First-principles data

Sn6S5Se in C2/m, no. 12 by optB88-vdW (remark: doubtful: it includes the strain energy of another functional's geometry) => formation energy -0.6 eV per atom